vdW-DF3-opt2 gives Cd1 Hg1 S1 Se1 (Cc) a formation energy per atom of -0.39 eV/atom.
TPSS predicts that Ge1 Mg6 O8 (Fm3̄m) has a formation energy per atom of -2.63 eV/atom.
hybrid DFT (HSE06) gives HfAg5 (P4/mmm) (remark: doubtful: it includes the strain energy of another functional's geometry) a formation energy per atom of 0.07 eV/atom.
DFT (r2SCAN) gives La2GeSi (Amm2) a formation energy per atom of -0.85 eV/atom.